monoclinic (P21/c) HfO2 with Ti on 6.25% of the cation sites, clamped to the polar phase's (001) plane at +1% biaxial strain, in its own lowest orientation, one quasi-random Hf30Ti2O64 cell; r2SCAN+rVV10 (remark: not checked against measurements); ⟨ε^S⟩, static relative permittivity 19.2; clamped out-of-plane static dielectric constant with the long axis normal to the film and the 2-fold axis in-plane 15.7; one third of the trace of the optical dielectric tensor 4.74; minimum principal value of the static relative permittivity tensor at fixed strain 15.2; intermediate principal clamped static permittivity ε^S 21.0; maximum principal value of the clamped static dielectric tensor (constant strain) 21.6
an adlayer of OH on Co/Si-terminated CoSi(100), 1.17 nm² cell; rev-vdW-DF2 (remark: the surface itself rearranges; at best metastable in rev-vdW-DF2; lies above a mixture of thinner and denser layers in rev-vdW-DF2); Φ(θ = 10.2 nm⁻²) 4.38 eV; mean Bader charge per adsorbate at 10.2 per nm² -0.73 e
amorphous HfO2 with 6.7 OH/nm², reaction O-H* + HfI4 → O-HfI3* + HI at a full inhibitor layer of butylphosphonic acid (bound by BuPO3H2 + OH* → PC4H10O3* + H2O; 3.3 per nm²), less one molecule per cell,, 1.19 nm² supercell; ωB97M-V//r2SCAN+rVV10 (remark: not checked against measurements; one patch of a glass that a learned potential made); overall reaction energy, separated reactants to separated products -0.54 eV
H-terminated Si0.5Ge0.5(100)-(2×1) (one H per dimer atom), band of the Si-H stretch of SiH bonded to two Ge and Si (mixed with the Si-H stretch of SiH bonded to Ge and two Si; 2 modes per cell), cell area 1.2 nm²; r2SCAN+rVV10 (remark: not checked against measurements; this method's intensities are noisy on Si and Ge, and weak ones by twofold or more; one random arrangement of the alloy); IIR per cell (E ⊥ surface) 74 km/mol
amorphous In-Zn oxide (In:Zn = 1:1), O atom (bonded to 2 In and 2 Zn; 2.84 Å from the defect) at interstitial H (charge -1; as H on metal; nearest metals Zn at 1.7 Å, In at 1.9 Å, Zn at 2.5 Å, Zn at 3.2 Å and In at 3.3 Å); DFT (r2SCAN) (remark: such values missed their lab check; a learned potential made the glass; usually not the lowest form at this charge); C_Q(¹⁷O) 1.02 MHz; electric-field-gradient (EFG) asymmetry η 0.88
Cu substituting for Al at the Σ3 (111)[1-10] symmetric tilt grain boundary in CsCl-type RhAl, one solute atom per 0.61 nm²; DFT (PBEsol) (remark: not checked against measurements; the fracture surfaces are metastable); Rice-Wang change in work of separation per solute atom, solute left in its as-cleaved position (negative if embrittling) 0.70 eV
MgF2(110), top Mg atom (originally bonded to 5 F) carrying 2 CO, 1.58 nm² cell; r2SCAN+rVV10 (remark: a state may be metastable); Bader charge on Mg 1.79 e; total Bader charge of the ligands -0.02 e; Δz(Mg), outward positive 1.26 Å; shortest bond length between the Mg atom and the surface 1.92 Å; number of bonds anchoring the magnesium atom to the surface that remain 4
reaction MoCp(CO)2(NO)* → MoCp(CO)2* + NO* on Mo(110); harmonic transition-state theory on optB88-vdW//rev-vdW-DF2 (remark: the same calculation in rev-vdW-DF2 missed its lab check on barriers; an earlier saddle may be higher; it probably has a faster way to split); log10 k_fwd (s⁻¹) at 200 °C 7.2; log10 k_fwd (s⁻¹) at 300 °C 8.2; log10 k_fwd (s⁻¹) at 400 °C 8.9; log10 of the site-normalized backward rate constant in s⁻¹ at unit coverages, 300 °C 3.9; common logarithm of the reaction probability per molecule striking the surface from the gas at 300 °C 0.0